Computed values

Formula & Symmetry & System & Method & Remark & Relative change in volume ΔV/V0 [%] \\
\hline
reidite (ZrSiO₄) & - & at 15 GPa & r2SCAN & - & -5.277 \\
Cl6 Cs1 Nb1 & R-3, no. 148 & at 6 GPa & HSE06 & doubtful: two programs disagree under PBEsol & -26.74 \\